## scission of AlH(CH₃)₂I* into AlH(CH₃)₂* and I* on γ-TiAl(110) terminated by Al
r2SCAN+rVV10//rev-vdW-DF2 results
remark: this method puts whole depositions too far uphill; an adsorbate has partly split; the slab's lower magnetic state isn't used
surface reaction energy ΔE, each adsorbate in its own cell: -0.05 eV

## the Σ85 (920)[001] symmetric tilt grain boundary in fcc Rh
RPBE results
remark: the same calculation in r2SCAN missed its lab check
interfacial energy of the grain boundary: 1.486 J m⁻²

## AlN(101̄0) surface with one NH₂ bonded to each topmost Al atom and one H to each topmost N atom, reaction N-AlMe2* + H → N-AlMe(CH2)* + H2 (hydrogen abstraction by a radical; following N-H* + AlMe3 → N-AlMe2* + CH4; the grafted Al is bonded to one N and one NH2 of the surface), 0.93 nm² supercell
RPBE//r2SCAN+rVV10 results
remark: not checked against measurements
ΔE_rxn (separated reactants → separated products): -0.35 eV
energy of reaction with all products still adsorbed, relative to the isolated reactants: -0.33 eV
gaseous product desorption energy: -0.02 eV

## Co [#225], freestanding 1.8-nm-thick (111)-oriented thin film, number of atomic layers: 9, T: 300 K, transport axis: [101̄]
RPBE on rescaled PBEsol geometries results
remark: not checked against measurements; a lower magnetic state may have been missed
ballistic conductance divided by width (G_b/W): 29.4 G₀/nm
G_ballistic/A: 1.23 ×10¹⁵ S/m²
ratio of ballistic conductance per cross-sectional area to that of the bulk: 0.773
(σ/τ)/(σ/τ)_bulk at equal constant τ: 0.795
majority-spin ballistic conductance fraction G_maj/(G_maj + G_min): 42 %

## bare ruthenium(0001), HfCl4 adsorbed on a full inhibitor layer of butylamine (bound by BuNH2 → C4H10N* + ½ H2; 2.5 per nm²), 1.57 nm² supercell
r2SCAN+rVV10 results
remark: not checked against measurements
energy of molecular adsorption, with negative values meaning bound: -1.03 eV

## a-Si₃N₄ slab terminated by NH₂ (4.3 nm⁻²) and NH (4.3 nm⁻²), reaction N-H* + HBpin → N-B(pin)* + H2 (HBpin = pinacolborane), 1.16 nm² supercell
r2SCAN+rVV10 results
remark: this method missed its lab check on barriers; its edge-sharing tetrahedra may be unusually reactive; one patch of a glass that a learned potential made; the slab has a lower form
energy barrier with respect to the adsorbed state: 0.99 eV
transition-state energy relative to the separated reactants: 0.06 eV

## amorphous HfAl2O5, reaction Al-O + NH3 → Al-NH2 + H-O of one molecule with one Al-O bond, at one 1.79 Å bond picked as typical, with the attacked Al bonded to 4 O, and the leaving O to 1 Al and 2 Hf at angles of 120° and 128° to the bond, in the product
r2SCAN+rVV10 results
remark: a learned potential made the glass; other bonds change too; the attacked bond doesn't fully break
interatomic distance from the attacked Al center to the leaving-group O: 1.91 Å
d(Al–N) between the attacked atom and the N from the molecule: 2.03 Å
distance between the N of the molecule and the transferred H: 3.39 Å
leaving O–transferred H separation: 1.01 Å

## isolated neutral Ba–Hg atom pair, lowest electronic state found, unrestricted calculation
scalar-relativistic r2SCAN results
expectation value of the total spin-squared operator S² at r = 2.6 Å: 2.01
expectation value of the total spin-squared operator S² at r = 2.8 Å: 2.01
expectation value of the total spin-squared operator S² at r = 3 Å: 2.01
expectation value of the total spin-squared operator S² at r = 3.25 Å: 0.49
expectation value of the total spin-squared operator S² at r = 3.5 Å: 0.43